{"formula": "wurtzite aluminum nitride", "case": "Na substituting for Al, charge -1, spin 1/2, about Cs symmetry, nucleus: Al with 4 N at 1.81 to 1.91 Å, 5.12 Å from the atom with the most spin, mean of 2 alike", "xc": "DD-PBE0 on HSE06 geometries", "remark": "the isotropic part lacks core polarization", "isotropic component of the aluminum-27 hyperfine interaction [MHz]": -1.50, "²⁷Al anisotropic hyperfine constant b (A∥ = a + 2b) [MHz]": 0.31}